DFT results

## LiBaAs (P-6m2)
DD-RSH-CAM with spin-orbit coupling results
calculated band gap: 1.32 eV

## norsethite barium magnesium carbonate (R-3c)
PBE0 results
calculated band gap: 7.14 eV